compound, system, functional, remark, "σn (direct multiphonon, 300 K, q = +5) [cm²]"
monoclinic hafnium oxide, "arsenic-on-oxygen substitution (As_O), O site, CN = 4 (Hf), d_avg = 2.20 Å, M = 0 μB (q = +5), 1 μB (q = +4), metastable at q = +5", r2SCAN + one-dimensional multiphonon theory with HSE06 coupling, "it has rearranged away from the named sites; one charge is never the lowest (negative U); an unsure charge correction; from an extrapolated curve; other routes probably dominate; such values missed their lab check badly, and real capture can be far faster", 1e-16